Computed values

| Compound | System | Functional | Remark | Log10 of the rate constant of the reaction from the adsorbed state in s⁻¹ (250 °C) |
|---|---|---|---|---|
| clean W(110) | reaction Ta(NtBu)(NMe2)3 → Ta(NtBu)(NMe2)2* + NMe2* (Ta(NtBu)(NMe2)3 = (tert-butylimido)tris(dimethylamido)tantalum) at a full inhibitor layer of butanethiol (bound by BuSH → C4H9S* + ½ H2; 6.1 per nm²), 1.48 nm² periodic slab, gas held at 10 Pa | transition-state theory on rev-vdW-DF2//r2SCAN+rVV10 | not checked against measurements; from a constrained structure, not a true saddle; with estimated vibrations | -78.2 |